Simulation summary

reaction N2H4* → 2 NH2* on Ru(10-15) precovered with 1.8 PhEt per nm², 1.69 nm² cell, PhEt: ethylbenzene by rev-vdW-DF2 -> N-N distance in the transition state (breaking bond) 1.78 Å, magnitude of the transition state's imaginary frequency (rigid slab) 488 cm-1, net Bader charge on the adsorbate in the transition state -0.09 e, zero-point correction to the forward barrier -0.10 eV